Computed values

When CaPd5Au2 (space group I4/mmm) is calculated with DFT (r2SCAN), the ⟨V_Bader⟩(Ca) is 10.9 Å3, the ⟨V_Bader⟩(Pd) is 16.6 Å3 and the ⟨V_Bader⟩(Au) is 19.0 Å3.

We ran DFT (r2SCAN) on CrPd2Pt intermetallic (space group P4/mmm, tetragonal) and found that its ⟨V_Bader⟩(Cr) is 10.2 Å3, its ⟨V_Bader⟩(Pd) is 15.4 Å3 and its ⟨V_Bader⟩(Pt) is 18.2 Å3.

When RaAlSi4O3N5 (space group Cmc21, orthorhombic) is calculated with DFT (r2SCAN), the ⟨V_Bader⟩(Ra) is 29.1 Å3, the ⟨V_Bader⟩(Al) is 3.6 Å3, the ⟨V_Bader⟩(Si) is 3.1 Å3, the ⟨V_Bader⟩(O) is 15.9 Å3 and the ⟨V_Bader⟩(N) is 17.6 Å3.

We ran r²SCAN+rVV10 on KCeZnSe3 (potassium cerium zinc selenide) (space group Cmcm, orthorhombic) and found that its ⟨V_Bader⟩(K) is 21.9 Å3, its ⟨V_Bader⟩(Ce) is 20.8 Å3, its ⟨V_Bader⟩(Zn) is 14.7 Å3 and its ⟨V_Bader⟩(Se) is 37.8 Å3.

When Y6C3Te2 (space group C2/m) is calculated with DFT (r2SCAN), the ⟨V_Bader⟩(Y) is 17.8 Å3, the ⟨V_Bader⟩(C) is 22.9 Å3 and the ⟨V_Bader⟩(Te) is 41.5 Å3.

When Cu13Ge3WS16 (space group P-43n, cubic) is calculated with DFT (r2SCAN), the ⟨V_Bader⟩(Cu) is 13.4 Å3, the ⟨V_Bader⟩(Ge) is 13.2 Å3, the ⟨V_Bader⟩(W) is 13.9 Å3 and the ⟨V_Bader⟩(S) is 22.6 Å3.

When Ni2Pt2Cu intermetallic (space group Immm, orthorhombic) is calculated with DFT (r2SCAN), the ⟨V_Bader⟩(Ni) is 10.8 Å3, the ⟨V_Bader⟩(Pt) is 16.0 Å3 and the ⟨V_Bader⟩(Cu) is 11.1 Å3.

We ran DFT (r2SCAN) on Ba(OH)F (space group Pmn21, orthorhombic) and found that its ⟨V_Bader⟩(Ba) is 26.6 Å3, its ⟨V_Bader⟩(O) is 21.7 Å3, its ⟨V_Bader⟩(H) is 2.4 Å3 and its ⟨V_Bader⟩(F) is 18.4 Å3.

We ran DFT (r2SCAN) on ZrTiMoPd intermetallic (space group F-43m, cubic) and found that its ⟨V_Bader⟩(Zr) is 13.7 Å3, its ⟨V_Bader⟩(Ti) is 10.8 Å3, its ⟨V_Bader⟩(Mo) is 21.7 Å3 and its ⟨V_Bader⟩(Pd) is 21.3 Å3.

When Ag4AuGa4 intermetallic (space group I4/mmm, tetragonal) is calculated with DFT (r2SCAN), the ⟨V_Bader⟩(Ag) is 17.2 Å3, the ⟨V_Bader⟩(Au) is 20.4 Å3 and the ⟨V_Bader⟩(Ga) is 16.1 Å3.

We ran DFT (r2SCAN) on MgPdZn intermetallic (space group Cmcm, orthorhombic) and found that its ⟨V_Bader⟩(Mg) is 5.6 Å3, its ⟨V_Bader⟩(Pd) is 24.6 Å3 and its ⟨V_Bader⟩(Zn) is 15.5 Å3.

When PaS2Cl (space group Cmcm, orthorhombic) is calculated with r²SCAN+rVV10, the ⟨V_Bader⟩(Pa) is 17.9 Å3, the ⟨V_Bader⟩(S) is 24.3 Å3 and the ⟨V_Bader⟩(Cl) is 25.1 Å3.